First-principles data

Ni2Si (Pnma), P on Si's site near Si on Ni's site, replacing one 4c Ni atom whose nearest neighbor is Si at 2.29 Å | r2SCAN meta-GGA (remark: another form has nearly the same energy) | relaxation volume (192-site supercell): 4.3 Å³ | distance from the defect atom to the nearest Ni atom: 2.20 Å | Bader charge of the P defect atom: -0.42 e
cubic BAs (F-43m), aluminum interstitial, at the lowest point of the migration energy curve | r2SCAN meta-GGA (remark: not checked against measurements) | relaxation volume (charge +3, Fermi level at the valence band top): 17.2 Å³ | relaxation volume (charge +3, Fermi level at the conduction band bottom): 13.8 Å³
CdTe, cadmium vacancy defect adjacent to a hydrogen interstitial, ground-state structure at each charge state q | HSE06 hybrid DFT (remark: not checked against measurements) | relaxation volume (charge -1, Fermi level at the valence band top): -16.2 Å³ | relaxation volume (charge -1, Fermi level at the conduction band bottom): -30.0 Å³ | slope of the formation energy with tensile biaxial strain in the (001) plane (charge -1, Fermi level at the valence band top): 28 meV/% | slope of the formation energy with tensile strain under uniaxial stress along [110] (charge -1, Fermi level at the valence band top, minimum over orientations): 10 meV/% | slope of the formation energy with tensile strain under uniaxial stress along [110] (charge -1, Fermi level at the valence band top, maximum over orientations): 18 meV/%
bixbyite In2O3, tin at the indium position adjacent to an oxygen self-interstitial, ground-state structure at each charge state q | DD-r2SCAN (remark: not checked against measurements) | relaxation volume (charge -1, Fermi level at the valence band top): 5.4 Å³ | relaxation volume (charge -1, Fermi level at the conduction band bottom): -0.3 Å³ | slope of the formation energy with tensile biaxial strain in the (001) plane (charge -1, Fermi level at the valence band top, minimum over orientations): -68 meV/% | slope of the formation energy with tensile biaxial strain in the (001) plane (charge -1, Fermi level at the valence band top, maximum over orientations): -56 meV/% | slope of the formation energy with tensile strain under uniaxial stress along [110] (charge -1, Fermi level at the valence band top, minimum over orientations): -59 meV/% | slope of the formation energy with tensile strain under uniaxial stress along [110] (charge -1, Fermi level at the valence band top, maximum over orientations): 20 meV/%
corundum (Al2O3), germanium at the aluminum position adjacent to hafnium at the aluminum position, ground-state structure at each charge state q | DD-r2SCAN (remark: not checked against measurements) | relaxation volume (charge -1, Fermi level at the valence band top): 23.0 Å³ | relaxation volume (charge -1, Fermi level at the conduction band bottom): 14.9 Å³
ZnTe, phosphorus at the tellurium position adjacent to a zinc vacancy defect, ground-state structure at each charge state q | DD-r2SCAN (remark: not checked against measurements) | relaxation volume (charge -1, Fermi level at the valence band top): -12.4 Å³ | relaxation volume (charge -1, Fermi level at the conduction band bottom): -29.3 Å³ | slope of the formation energy with tensile biaxial strain in the (001) plane (charge -1, Fermi level at the valence band top, minimum over orientations): -4 meV/% | slope of the formation energy with tensile biaxial strain in the (001) plane (charge -1, Fermi level at the valence band top, maximum over orientations): 115 meV/% | slope of the formation energy with tensile strain under uniaxial stress along [110] (charge -1, Fermi level at the valence band top, minimum over orientations): -12 meV/% | slope of the formation energy with tensile strain under uniaxial stress along [110] (charge -1, Fermi level at the valence band top, maximum over orientations): 79 meV/%
orthorhombic TiSi2 (Cmcm), bromine diffusing interstitially, ground state Br on an Si site with that Si atom ejected, highest saddle for diffusion in the (010) plane, Br coordinated by 8 Si and 2 Ti, host Si relaxed off lattice sites | r2SCAN meta-GGA (remark: rough, from a coarse k-mesh) | relaxation volume: 34.9 Å³
wurtzite ZnO (P63mc), Ag on Zn's site next to Li on Zn's site, in its lowest form at each charge | HSE06 hybrid DFT (remark: not checked against measurements) | relaxation volume (charge 0): 4.0 Å³ | slope of the formation energy with tensile biaxial strain in the (001) plane (charge 0): -76 meV/% | slope of the formation energy with tensile strain under uniaxial stress along [100] (charge 0, minimum over orientations): -48 meV/% | slope of the formation energy with tensile strain under uniaxial stress along [100] (charge 0, maximum over orientations): -8 meV/%
argutite (GeO2), calcium interstitial, at the lowest point of the migration energy curve | GGA-PBEsol (remark: a rival form or path lies close; not checked against measurements) | relaxation volume (charge +2, Fermi level at the valence band top): 25.4 Å³ | relaxation volume (charge +2, Fermi level at the conduction band bottom): 41.9 Å³
zircon-type HfSiO4, lanthanum at the hafnium position adjacent to a silicon-on-hafnium antisite, ground-state structure at each charge state q | HSE06 hybrid DFT (remark: the pair may not be bound; not checked against measurements) | relaxation volume (charge -3, Fermi level at the valence band top): 29.5 Å³ | relaxation volume (charge -3, Fermi level at the conduction band bottom): 17.6 Å³ | slope of the formation energy with tensile biaxial strain in the (001) plane (charge -3, Fermi level at the valence band top): -549 meV/% | slope of the formation energy with tensile strain under uniaxial stress along [100] (charge -3, Fermi level at the valence band top, minimum over orientations): -266 meV/% | slope of the formation energy with tensile strain under uniaxial stress along [100] (charge -3, Fermi level at the valence band top, maximum over orientations): -257 meV/%
4H-SiC (P6_3mc), titanium at the silicon position adjacent to a carbon vacancy defect, ground-state structure at each charge state q | r2SCAN meta-GGA (remark: not checked against measurements) | relaxation volume (charge +1, Fermi level at the valence band top): 1.2 Å³ | relaxation volume (charge +1, Fermi level at the conduction band bottom): 1.5 Å³ | slope of the formation energy with tensile biaxial strain in the (001) plane (charge +1, Fermi level at the valence band top): -62 meV/% | slope of the formation energy with tensile strain under uniaxial stress along [100] (charge +1, Fermi level at the valence band top, minimum over orientations): -48 meV/% | slope of the formation energy with tensile strain under uniaxial stress along [100] (charge +1, Fermi level at the valence band top, maximum over orientations): 21 meV/%
beta-Ga2O3 (C2/m), Li on Ga's site next to Sn on Ga's site, in its lowest form at each charge | HSE06 hybrid DFT (remark: not checked against measurements) | relaxation volume (charge +1, Fermi level at the valence band top): 8.9 Å³ | relaxation volume (charge +1, Fermi level at the conduction band bottom): 16.3 Å³
baddeleyite (ZrO2), niobium at the zirconium position adjacent to silicon at the zirconium position, ground-state structure at each charge state q | DD-r2SCAN (remark: not checked against measurements) | relaxation volume (charge +1, Fermi level at the valence band top): -5.4 Å³ | relaxation volume (charge +1, Fermi level at the conduction band bottom): -5.1 Å³ | slope of the formation energy with tensile biaxial strain in the (001) plane (charge +1, Fermi level at the valence band top): 178 meV/% | slope of the formation energy with tensile strain under uniaxial stress along [100] (charge +1, Fermi level at the valence band top): 26 meV/%
GaSb, antimony-on-gallium antisite, ground-state structure at each charge state q | HSE06 hybrid DFT (remark: not checked against measurements) | relaxation volume (charge +2, Fermi level at the valence band top): 20.2 Å³ | relaxation volume (charge +2, Fermi level at the conduction band bottom): 69.3 Å³ | slope of the formation energy with tensile biaxial strain in the (001) plane (charge +2, Fermi level at the valence band top): -78 meV/% | slope of the formation energy with tensile strain under uniaxial stress along [110] (charge +2, Fermi level at the valence band top): -38 meV/%
diamond-cubic Ge (Fd-3m), Al on Ge's site next to As on Ge's site, in its lowest form at each charge | HSE06 hybrid DFT | relaxation volume (charge 0): 2.6 Å³ | slope of the formation energy with tensile biaxial strain in the (001) plane (charge 0): -15 meV/% | slope of the formation energy with tensile strain under uniaxial stress along [110] (charge 0, minimum over orientations): -9 meV/% | slope of the formation energy with tensile strain under uniaxial stress along [110] (charge 0, maximum over orientations): -6 meV/%
InP, sulfur at the phosphorus position adjacent to an indium vacancy defect, ground-state structure at each charge state q | r2SCAN meta-GGA | relaxation volume (charge -2, Fermi level at the valence band top): -19.3 Å³ | relaxation volume (charge -2, Fermi level at the conduction band bottom): -46.6 Å³ | slope of the formation energy with tensile biaxial strain in the (001) plane (charge -2, Fermi level at the valence band top): 75 meV/% | slope of the formation energy with tensile strain under uniaxial stress along [110] (charge -2, Fermi level at the valence band top, minimum over orientations): 33 meV/% | slope of the formation energy with tensile strain under uniaxial stress along [110] (charge -2, Fermi level at the valence band top, maximum over orientations): 41 meV/%